Calculated properties

With CCSD(T)//ωB97X-D3(BJ), we obtain for the abstraction reaction RuCl₄ + SiH₃ → RuCl₃ + SiH₃Cl in the gas phase (remark: the same calculation in ωB97M-V missed its lab check on transition metals' reaction enthalpies; a ground state's spin is unsure) a reaction enthalpy at 298 K of -224.4 kJ/mol.
With RPBE, we obtain for vacancy-trapped hydrogen in cubic Ni in No. 225 (FM order, CN(H–Ni) = 5) (remark: rough, from a coarse k-mesh) a relaxation volume of -2.3 Å³.
Calculations on the reaction PH2* → PH* + H* (decomposition of an adsorbed fragment; the group's H moves to a surface Ge atom that is bonded to its site, and its P atom bonds to a surface Ge atom that is bonded to its site) at neighbouring atoms of two dimers in one row (Ge-PH2 and Ge-H) on otherwise adsorbate-free Ge(001)-(2×1) (surface cell area 2.56 nm²) with rev-vdW-DF2//r²SCAN+rVV10 (remark: not checked against measurements) yield a reaction energy of -0.02 eV.
With B2GP-PLYP-D3(BJ)//ωB97X-D3(BJ), we obtain for the gas-phase dissociation AlMe(OAc) → Al(OAc) + CH3 (remark: not checked against measurements) a bond dissociation energy at 0 K of 1.85 eV.
With HSE06 on r²SCAN geometries, we obtain for an O atom (bonded to 4 In at 2.14 to 2.32 Å) in amorphous In-Zn oxide (In:Zn = 5:1) (defect-free, quenched sample 1) (remark: such values missed their lab check; a learned potential made the glass) a quadrupole coupling C_Q of ¹⁷O of -1.90 MHz.
With r²SCAN, we obtain for an O atom (bonded to 1 In and 2 Ga; 2.55 Å from the defect) at interstitial H (charge -1; as a hydroxyl; nearest metals Ga at 2.4 Å, In at 2.6 Å, Ga at 2.6 Å, In at 3.0 Å and Zn at 3.1 Å) in In-Ga-Zn oxide (amorphous, 2:3:1 metal atomic ratio) (remark: not checked against measurements; a learned potential made the glass; metals trap two of the electrons, and in HSE06 such forms are almost never as stable as charge +1; without the cell's charged background, about 0.2 eV higher per unit of positive charge; with the core hole its sign may differ) an initial-state O 1s binding-energy shift (relative to its element's mean in the defect-free film) of -0.27 eV and an initial-state O 1s binding-energy shift (relative to the same atom without the defect) of -0.30 eV.
Calculations on silicon dangling bond with two Si neighbors and one O neighbor, near the interface between Si(001) and Al₂O₃ (0.6 Å into the Si from interface 2, the lower (001) face of Si against Al2O3, total charge 0, reaction: Si• + H2 → Si-H + H) with HSE06 (remark: one path at one site in one model; the released atom ends up bonded, not free; this method missed its lab check) yield an energy of the initial state relative to the neutral dangling bond alone and H2 in the gas of 0.13 eV, an energy of the transition state relative to the neutral dangling bond alone and H2 in the gas of 1.06 eV and a reaction energy from separated reactants to separated products of 1.04 eV.
With optB88-vdW//rev-vdW-DF2, we obtain for CHCHC* + O* → CCHC* + OH* on Rh(211) (remark: the same calculation in rev-vdW-DF2 missed its lab check; a much lower path may exist) an activation barrier from the separately adsorbed reactants of 1.68 eV.
Calculations on MoCl5 adsorbed on a full inhibitor layer of 3-hexyne (bound by hexyne + H* → C6H11*; 2.5 per nm²) on a-HfO₂ with an OH site density of 6.7 sites/nm² (1.19 nm² surface unit cell) with rev-vdW-DF2//r²SCAN+rVV10 (remark: not checked against measurements; one patch of a glass that a learned potential made; the adsorbed precursor is ionized, so this holds only at about one per cell) yield a molecular adsorption energy (negative if bound) of -0.69 eV.
Calculations on the reaction CCHCHCCHC* → CHCCHCHC* + C* on Ir(111) with r²SCAN+rVV10//rev-vdW-DF2 (remark: not checked against measurements) yield a reaction energy (each species adsorbed separately) of 0.10 eV.
With transition-state theory on r²SCAN+rVV10 (no better than guessing on published processes), we obtain for the initial uptake of MoCl5 after the inhibitor butanal (100 Pa; a full layer wherever it stays) on clean Ru(0001) vs. amorphous SiO₂ with 4.1 OH/nm² (precursor supplied at 10 Pa) (remark: this method missed its lab check on sticking probabilities; first steps on ideal surfaces, not a film's selectivity; one patch of a glass that a learned potential made; the slab has a lower form; this approach missed its lab check on selectivity; uptake on Ru(0001) is rough; uptake on SiO2 may be too low) a log10 of the uptake rate on Ru(0001) over that on SiO2 (250 °C) of 1.0, a log10 of the uptake rate on Ru(0001) over that on SiO2 (400 °C) of 1.8 and a log10 of the uptake rate on Ru(0001) over that on SiO2 (550 °C) of 2.2.
With PBEsol ΔSCF on r²SCAN+rVV10 geometries, we obtain for a Cl atom (in ClMoO2; bonded to Mo) of the adsorbed product of the step O-H* + MoO2Cl2 → O-MoO2Cl* + HCl on hydroxylated bixbyite Y2O3(111), with 3.1 bridging OH per nm² (coverage 0.52 per nm²) (remark: its lab check passed, but had no case like this; the product may have lower forms; less sure, as electrons probably drifted into a level that the hole pulls down) a core-level Cl 2p3/2 binding energy (from the vacuum level of the adsorbate-free surface, calibrated to one measured line) of 204.53 eV.
With rev-vdW-DF2, we obtain for atomic H adsorbed on Si-terminated hexagonal MoSi2(10-11) (remark: this method missed its lab check) a formation energy (against H2(g)) of -0.44 eV.
With DD-r²SCAN, we obtain for nickel on the silicon site in 4H-SiC (charge-state-specific ground-state geometry) (remark: not checked against measurements) a relaxation volume (charge -1, Fermi level at the valence band top) of 3.1 Å³, a relaxation volume (charge -1, Fermi level at the conduction band bottom) of 2.6 Å³, a slope of the formation energy with tensile biaxial strain in the (001) plane (charge -1, Fermi level at the valence band top) of -46 meV/% and a slope of the formation energy with tensile strain under uniaxial stress along [100] (charge -1, Fermi level at the valence band top) of -19 meV/%.
Calculations on Si3Ge (P-4m2) with Sb on 6.25% of the Ge sites (7.5×10²⁰ cm⁻³) (ordered alloy, periodic array of neutral dopants, at the undoped r2SCAN lattice, no spin-orbit coupling) with r²SCAN (remark: not checked against measurements) yield a number of free electrons per dopant of 1.
With r²SCAN, we obtain for interstitial oxygen in amorphous InGaZnO₄ (charge 0, as a peroxide ion, with O bonded to In at 2.24 Å, In at 2.25 Å, In at 2.30 Å, and O bonded to Ga at 2.09 Å, Ga at 2.32 Å) (remark: a learned potential made the glass) a O-O bond length of 1.495 Å, a highest harmonic wavenumber of the defect's atoms, with the host held of 825 cm-1 and a mean Bader charge of that O of -0.71 e.
With ωB97M-V//r²SCAN+rVV10, we obtain for the ligand transfer F* + SOCl2 → Cl* + SOFCl, which hands Cl to a top In atom (originally bonded to 3 O and 3 F) on fluorinated bixbyite In₂O₃(111), F areal density 3.4 × 10¹⁴ cm⁻² (surface unit cell of 1.78 nm²) (remark: r2SCAN+rVV10 missed its lab check on barriers; a higher saddle may lie on the way; the barrier may be largely the molecule's release from another site) an activation barrier (from the adsorbed state) of 1.41 eV, a transition-state energy (relative to the separated reactants) of 0.43 eV and a reverse barrier (from the adsorbed products) of 0.28 eV.
With ωB97M-V/SMD//B3LYP-D4, we obtain for the aqueous-phase hydrolysis of the Si-N linkage by water in the Si(OH)₃-NHSi(CH₃)₃ cluster representing SiCN (pure water, 3 explicit water molecules added, associative alternative to the lowest pathway identified) (remark: this method missed its lab check; ωB97M-V's Si-N barriers are far below those from measured etch rates) a Gibbs energy barrier at 25 °C (largest rise from the reactants or any minimum reached first) of 85.8 kJ/mol.
With ωB97M-V//ωB97X-D3(BJ), we obtain for the gas-phase ion-pair formation e⁻ + AlMe2(NSi2H6) → AlMe(NSi2H6)⁺ (rearranged) + CH3⁻ + e⁻ (remark: not checked against measurements) a thermochemical threshold energy at 0 K of 9.62 eV.
With r²SCAN+rVV10, we obtain for monoclinic ZrO₂ of space group P21/c doped with Y at a 12.5% cation-site fraction and F at a 6.25% anion-site fraction (fully relaxed, single Zr₂₈Y₄O₆₀F₄ SQS) a mean Bader charge of Y of 2.26 e, a mean Bader charge of Zr of 2.68 e, a mean Bader charge of O of -1.35 e and a mean Bader charge of F of -0.81 e.
Calculations on structurally amorphous Cu₆₅Al₃₅ (melted and then quenched) with PBEsol (remark: one sample is partly crystalline; a learned potential made the glass) yield a typical distance from Al to the nearest Al of 2.73 Å, a typical distance from Al to the nearest Cu of 2.43 Å and a typical distance from Cu to the nearest Cu of 2.44 Å.
With LC-ωPBE-D3(BJ)/SMD//B3LYP-D4, we obtain for the aqueous oxidation of the Si-Si bond of Si(SiH3)F2-SiH3 (a cluster model of silicon) by peracetic acid with HF (3 further explicit waters, etchant at 1 mol/L, its parts already together, multistep oxidation) (remark: this method missed its lab check; the change with temperature is unreliable) a log10 of the Eyring rate per bond in s⁻¹ (80 °C, 1 mol/L of preassociated etchant) of 0.7.
Calculations on an O atom (bonded to 2 In and 2 Zn; 3.47 Å from the defect) at interstitial H (charge -1; as H on metal; nearest metals Ga at 1.6 Å, In at 2.2 Å, Zn at 3.2 Å, Zn at 3.3 Å and Zn at 3.3 Å) in In-Ga-Zn oxide (amorphous, 3:1:2 metal atomic ratio) with HSE06 on r²SCAN geometries (remark: such values missed their lab check; a learned potential made the glass; usually not the lowest form at this charge) yield a quadrupole coupling C_Q of ¹⁷O of -2.44 MHz.
With rev-vdW-DF2, we obtain for CH₃NCH* + O* → CH₃NC* + OH* on Mo(321) (remark: not checked against measurements) a reaction energy (each species adsorbed separately) of 0.35 eV.
With transition-state theory on CCSD(T)//PBE0-D3(BJ), we obtain for the gas-phase reaction P(iBu)3 → PH(iBu)2 + Me2C=CH2 (remark: not checked against measurements) a log10 of the high-pressure rate constant in s⁻¹ (200 °C) of -20.8, a log10 of the high-pressure rate constant in s⁻¹ (300 °C) of -14.8 and a log10 of the high-pressure rate constant in s⁻¹ (400 °C) of -10.5.
With r²SCAN+rVV10, we obtain for the reaction Si-OH + HF → Si-F + H2O of one molecule with one Si-OH bond in OH-containing amorphous SiO₂ (OH/Si molar ratio 1/6, cell composition Si₃₆O₇₅H₆) (at one 1.62 Å bond picked for a low transition state, with the attacked Si bonded to 4 O, and the leaving O to 1 H and 1 Si at an angle of 118° to the bond, in the product) (remark: the glass is a bond-switching model) a distance from the attacked Si to the molecule's F of 1.59 Å.
With PBEsol ΔSCF on r²SCAN+rVV10 geometries, we obtain for an S atom (in CH3S; bonded to C, and to 3 W of the surface) of reacted MeSH (split into CH3S (on W) and H (on W)) on clean (110) surface of tungsten (areal coverage of 0.88 per square nanometer) (remark: not checked against measurements; other products may be lower) a core-level S 2p3/2 binding-energy shift (relative to S bonded to H and C in gaseous MeSH, after adding the adsorbate-free surface's work function) of -1.46 eV.
Calculations on wurtzite Al0.75Sc0.25N with B on 8.33% of the cation sites ((0001) film at -3% biaxial strain, one quasi-random Al32Sc12B4N48 cell) with LDA (remark: the same calculation in r2SCAN+rVV10 missed its lab check) yield an optical permittivity perpendicular to c of 5.32 and an optical permittivity along c of 5.52.
Calculations on a hydrogen interstitial defect complexed with carbon on the aluminum site in alpha-Al₂O₃ in No. 167 (charge -1, spin 1/2, about C1 symmetry, nucleus: Al with 6 O at 1.77 to 2.04 Å, 2.79 Å from the atom with the most spin) with PBEsol on HSE06 geometries (remark: this charge is never the stable one; the isotropic part lacks core polarization) yield an isotropic ²⁷Al hyperfine coupling a of 35.3 MHz and an axial ²⁷Al hyperfine coupling b (A∥ = a + 2b) of 2.33 MHz.
With HSE06, we obtain for V_O + N near the interface of a-Al₂O₃ on a-InGaZnO₄ (1.5 Å deep in a-InGaZnO₄, measured from interface 1) (remark: one site in one model; a nearby site is lower; a lower state of another sort isn't counted; a lower structure may be missing; includes a wider rearrangement of the stack; not checked against measurements) a binding energy (positive if bound) relative to a free N atom (Fermi level at the CBM of amorphous InGaZnO4) of 4.71 eV.
With PBEsol ΔSCF on r²SCAN geometries, we obtain for a Ti atom (bonded to 3 N at 1.99 to 2.09 Å, 2 O at 2.15 Å and 1 F at 2.42 Å; bonded to the added F; in the electrode's outer plane that the polarization points away from) at F on O's site (1.3 Å outside the electrode's outer plane that the polarization points away from) in a stack of orthorhombic Hf0.5Zr0.5O2 between TiN(111) electrodes with 5.6 more O per nm² (remark: atoms' shifts narrowly missed their lab check; one small model of the interface; the oxide has a head-to-head domain wall) a core-level Ti 2p3/2 binding energy (from the Fermi level, calibrated to one measured line) of 455.34 eV, a core-level Ti 2p binding-energy shift (relative to the mean line inside the electrode without the defect) of -0.26 eV, an initial-state part of the Ti 2p shift (relative to the mean line inside the electrode without the defect) of -0.06 eV and a final-state (screening) part of the Ti 2p shift (relative to the mean line inside the electrode without the defect) of -0.20 eV.
With ωB97M-V//r²SCAN+rVV10, we obtain for bis(ethylcyclopentadienyl)ruthenium adsorbed on a full inhibitor layer of (dimethylamino)dimethyl(octyl)silane (bound by SiMe2(nOct)(NMe2) + H* → SiC10H23* + C2H7N; 0.7 per nm²) on model SiOCH: methylated a-SiO₂, 2.8 Si-CH₃ nm⁻², 1.4 OH nm⁻² (1.45 nm² surface unit cell) (remark: not checked against measurements; one patch of a glass that a learned potential made; the slab may have a lower form) a molecular adsorption energy (negative if bound) of -0.81 eV.